- I-substituted H:Si(100)-(2×1) (3.4 I/nm² replacing H, originally one H per dimer atom), recoil ejection of SiI from the surface, SiI group with 3 Si–Si bonds to the solid and its Si at 2.27 Å below the outermost atom, launched as a whole with 31.27 eV along the outward normal, 1.18 nm² surface cell, T = 0 K, single trajectory: r2SCAN molecular dynamics ΔPE at 8.52 fs 0.93 eV, ΔPE at 17.23 fs 2.69 eV, ΔPE at 26.04 fs 4.38 eV, ΔPE at 34.98 fs 5.48 eV, ΔPE at 44.04 fs 6.36 eV, ΔPE at 53.25 fs 7.08 eV